DFT results

With r2SCAN meta-GGA, we obtain for intermetallic RuAl2 (space group I4/mmm) an energy of formation of -0.8 eV per atom.